B1 N1, diffusion of interstitial copper, zinc-blende, q = +1
functional: HSE06
remark: this method missed its lab check
migration barrier (in all three dimensions): 0.45 eV

hexagonal La2O3 in P-3m1, nitrogen atom occupying an oxygen lattice site paired with a nitrogen atom occupying an oxygen lattice site
functional: HSE06
remark: the host may rearrange around N_O(+2); the host may rearrange around N_O(+1); a level of N_O–N_O may be missing
binding energy (positive if they attract) (N_O(+1) + N_O(+2) → N_O–N_O(+3)): 4.04 eV

(001)-oriented Al1 Mn1 Si1 surface in I4mm, top layer Si, then Mn, from the bulk band edges
functional: HSE06
ionization energy: 5.8 eV

KNbH2Cl8 in P-1
functional: r2SCAN+rVV10
exfoliation energy: 10.7 meV/Å²
exfoliation energy: 39 meV/atom
layer ionisation energy: 8.23 eV
layer electron affinity: 5.52 eV

(001)-oriented ordered Sr0.5Ca1.5Sn surface in Pmc2_1, top layer Ca, then Ca and Sn, from the bulk band edges
functional: r²SCAN
ionization energy: 2.6 eV

(001)-oriented La2 Si4 Y3 surface in P2_1/c, top layer a half layer of Y, then La
functional: r²SCAN
outer atoms move out from slab middle (Y): -0.17 Å

(001)-oriented Ba2 Ga2 O7 Si1 surface in P2_1, top layer BaO, then GaO, from the bulk band edges
functional: HSE06
ionization energy: 6.3 eV

Ba1 Ga2 O8 Si2 in C2/c, oxygen monovacancy, at (0.25, 0.12, 0.0), Wyckoff 8f, defect E_form minimized over allowed chemical potentials
functional: r2SCAN with HSE06 band edges
remark: further charges may be stable
formation energy with Fermi level in mid gap: 1.45 eV

(001)-oriented Be1 Cd1 S2 surface in I-42d, top layer Cd (out of CdBe), then 2 S and, on the other side, top layer Be (out of CdBe), then 2 S
functional: r²SCAN
mean surface energy: 0.80 J/m²
empty surface states below conduction bottom: 0.15 eV
mean tensile surface stress averaged over directions: -0.3 N/m

(110)-oriented Cu2 O3 Sr1 surface in Cmmm, top layer a half layer of O, then Cu, O and Sr
functional: r²SCAN
outer atoms move out from slab middle (O): -0.09 Å

(010)-oriented B2 Ca1 Rh2 surface in Fddd, top layer B, then CaRh2
functional: r²SCAN
tensile surface stress averaged over directions: 2.1 N/m

(101)-oriented Fe7 Zn1 surface in I4/mmm, top layer a half layer of Zn, then Fe
functional: r²SCAN
outer atoms move out from slab middle (Zn): -0.11 Å

anatase TiO2 in I41/amd, Mg on Ti's site next to N on O's site
functional: r²SCAN
remark: Mg_Ti–N_O(+5) has rearranged away from the named sites; Mg_Ti–N_O(+5) may not be converged; the host may rearrange around N_O(+7); N_O(+7) may not be converged
binding energy (positive if they attract) (Mg_Ti(-2) + N_O(+7) → Mg_Ti–N_O(+5)): 2.65 eV

(100)-oriented Se1 Zr3 surface in P4_2/n, top layer Zr, then Se
functional: r²SCAN
tensile surface stress averaged over directions: 1.5 N/m

(100)-oriented Eu1 Li1 Sb1 surface in Pnma, top layer a half layer of Eu, then Li
functional: r2SCAN+rVV10
moment within spheres of topmost atoms (Eu): 6.96 μB

(100)-oriented Bi1 Mg1 Sb1 Sr2 surface in Cmc2_1, top layer Bi1 Mg1 Sb1 Sr2, then Bi1 Mg1 Sb1 Sr2, from the bulk band edges
functional: HSE06
ionization energy: 4.0 eV